Computed values

Q: What does HSE06 hybrid DFT give for Pb<sub>2</sub>TiRuO<sub>6</sub> (I4/m) (+1.6% uniaxial deformation along [001], cell otherwise fixed)?
A: The net spin moment is 0.2 μB per atom.